DFT results

## F-terminated Si(100)-(2×1) (one F per dimer atom), one impact of a neutral 25 eV Ne atom, incident along the normal, aimed at a point 0.1 Å from the highest Si atom, on a line that passes 0.59 Å from F 1.5 Å above the top and 0.10 Å from Si at the top, slab at 0 K, at the moment of the greatest force on the projectile
PBEsol on r²SCAN geometries results
remark: not checked against measurements; one trajectory, not a mean
P.E. w.r.t. the resting slab and a non-interacting projectile: 10.01 eV

## zircon-type HfSiO4, Y substituting for Hf neighboring Y substituting for Hf (Y(Hf)–Y(Hf)), charge 0, spin 1, about C2h symmetry, nucleus: O with 1 Si at 1.61 Å, 1 Y at 2.20 Å and 1 Hf at 2.23 Å, 2.91 Å from the atom with the most spin, mean of 4 alike
DD-PBE0 on HSE06 geometries results
remark: the sign means little, as η is near 1
quadrupolar coupling constant χ of oxygen-17: 2.39 MHz

## bare Ag(111) substrate, ordered monolayer of the alkyne C20H38 (R-C≡CH → RCC* + ½ H2, R = octadecyl), 5.56 molecules per nm², 2 per cell
optB88-vdW on rev-vdW-DF2 geometries results
remark: not checked against measurements; noisy by about 0.05 eV
φ (uncoated substrate): 4.77 eV

## amorphous multicomponent oxide with In, Ga and Zn cations in a mole ratio of 1:4:1, Ga atom (bonded to 5 O; 3.24 Å from the defect) at an O vacancy holding one H (charge +1; as H on metal; the missing O was bonded to 1 In, 1 Ga and 1 Zn; nearest metals Ga at 1.9 Å, In at 2.1 Å, Zn at 2.2 Å, Ga at 3.5 Å and Zn at 3.6 Å)
r2SCAN results
remark: such values missed their lab check; a learned potential made the glass
⁷¹Ga quadrupolar coupling constant C_Q: -10.8 MHz
η (EFG): 0.73

## the reactant complex of the gas-phase protolysis Ta(NH2)Cl4 + NH3 → Ta(NH2)2Cl3 + HCl, singlet
ωB97X-D3(BJ) results
Ta–Cl distance (bond broken in the reaction): 2.36 Å
Mayer bond order for the tantalum–chlorine bond that undergoes cleavage in the reaction: 1.05
H–N distance (bond broken in the reaction): 1.02 Å
Mayer bond order for the hydrogen–nitrogen bond that undergoes cleavage in the reaction: 0.95
r_Ta–N (bond formed during the reaction): 2.36 Å
Mayer bond order of the new Ta–N bond made by the reaction: 0.42

## Pbcn TiO2 (100) slab model (α-PbO2 prototype, 6 cation layers, no substrate), indexed on a 4.5 × 5.5 × 4.9 Å cell, with 1 H2O taken up on each face per 27 Å² cell
r²SCAN on r²SCAN+rVV10 geometries results
remark: not checked against measurements; sensitive to the arrangement of H
unsigned vacuum potential jump ΔV_vac between opposite faces: 0.00 eV

## hexagonal BN, N vacancy neighboring B on the N site (V(N)–B(N)), at the measured lattice, charge 0, spin 1/2, about Cs symmetry, nucleus: B with 2 N at 1.43 to 1.46 Å, 3.56 Å from the atom with the most spin
HSE06 results
¹¹B quadrupolar coupling constant CQ: 3.61 MHz
quadrupole asymmetry parameter: 0.33
Voronoi spin population of the atom: 0.019 electrons
PAW-sphere s spin population of the atom: -0.001 electrons
atomic p spin population ρp (PAW sphere): 0.005 electrons

## polar orthorhombic (Pca21) Hf0.5Zr0.5O2 with Gd on 12.5% of the cation sites and compensating vacancies on 3.12% of the O sites, (001) film at -2% biaxial strain, one quasi-random Hf14Zr14Gd4O62 cell, uniform polarization reversal with oxygen crossing the cation planes, through Pbcm
r²SCAN+rVV10 results
remark: not checked against measurements
polarisation switching barrier: 176.0 meV per formula unit
E_reversed − E_initial (dopants fixed in place): 27.4 meV per formula unit
spontaneous polarization Ps (half the switched charge along c): 70.4 μC/cm2